Within HSEsol, w-boron nitride (P63mc) is found to have a calculated band gap Eg of 6.41 eV. Experiment gives BN (h-BN, P63/mmc) a band gap of 6.1 eV.